Simulation summary

Al3 Co1 Cu2 (P4/mmm, no. 123) by DFT-r2SCAN → mean density of states in a window of roughly ±0.2 eV centred on E_F 0.170 states/eV per atom, spin polarization near the Fermi level 25.69 %, largest atomic spin magnetic moment 0.872 Bohr magnetons
Ag3 Ni1 Pt2 (C2/m, no. 12) by DFT-PBEsol → mean density of states in a window of roughly ±0.2 eV centred on E_F 0.624 states/eV per atom
Ag2 Ga1 Zr1 (Fm-3m, no. 225) by MACE-MPA-0 (machine-learned potential) (remark: without LO-TO splitting) → ω_max(Γ) 173 cm⁻¹
In2S2Te (R3m), -1.5% uniaxial strain along [0001] by DFT (LDA) → mean density of states in a window of roughly ±0.2 eV centred on E_F 0.253 states/eV per atom
Cd2 Mg1 S5 Sn2 (R-3m, no. 166) by DFT-r2SCAN → hole effective mass m_h* harmonically averaged over directions 0.457 m0, shear modulus (VRH average) 32.29 GPa, E_Hill 84.14 GPa, elastic stiffness constant C11 111.7 GPa, elastic stiffness constant C12 49.36 GPa
Br4 Cl2 Pb3 (P-3m1, no. 164), keeping the Sn3Cl2Br4 lattice by rVV10 → calculated direct band gap 2.398 eV
Ti8Fe6IrPt (I4/mmm), -3% biaxial strain in the (110) plane by DFT-r2SCAN → cell volume per atom 13.0 A^3/atom
stannite Cu2HgGeS4, biaxially strained by -1% in the (100) plane by DFT (LDA) → strain energy per atom 1.025 meV per atom, average in-plane normal stress (+ tensile, − compressive) -0.870 GPa
Nb2 Pd1 Te6 (C2/m, no. 12), under uniaxial strain of -1.5% in the [010] direction by rVV10 → cell volume per atom 28.0 A^3/atom
Au1 Cl3 (P2_1/c, no. 14), biaxially strained by +0.75% in the (001) plane by revPBE0 → calculated direct band gap 3.277 eV, median ħω of optical transitions 7.884 eV
F6 In2 Sn1 (Fm-3m, no. 225) by PET-MAD-S 1.6 (machine-learned potential) (remark: without LO-TO splitting) → ω_max(Γ) 556 cm⁻¹
ScTiMn4 (P4/mmm) by DFT-PBEsol → enthalpy of formation -0.07 eV/atom
CuGeO3 (R3c) by DFT (LDA) (remark: doubtful: the run may have ended in a false, metastable or unconverged electronic or spin state) → mean density of states in a window of roughly ±0.2 eV centred on E_F 0.851 states/eV per atom, largest atomic spin magnetic moment 0.000 Bohr magnetons
Mg1 Pt2 Sc3 (P4/mmm, no. 123) by HSE12s → calculated band gap 0.00 eV
Mg4 S1 Se1 Te2 (Aem2, no. 39) by PET-MAD-S 1.6+D3(BJ) (machine-learned potential) → cell volume per atom 28.2 A^3/atom
Al1 Fe1 O3 (R3c, no. 161) by CHGNet 0.3.0 (machine-learned potential) (remark: not the ground state) → compression modulus 154 GPa